DFT results

Pb$_2$HfSnO$_6$ (Pmm2, orthorhombic) / MACE-MPA-0 (machine-learned potential) / minimum optical phonon frequency ω$_{min}$ at the Γ point (imaginary modes negative): -57.68 cm-1
cubic Co₃TlN (cobalt thallium nitride) (Pm-3m, #221), spin polarisation off / PBE (remark: doubtful) / DOS within ~0.4 eV of E$_F$: 1.295 states/eV per atom
CdHgS$_2$ (P3m1, trigonal), P3m1 order with 17% unlike pairs / PBEsol / formation enthalpy: -0.43 eV/atom
ZrNb2N3 (Immm), +1.2% biaxial strain in the (100) plane / LDA (VWN) / calculated energy gap: 0.00 eV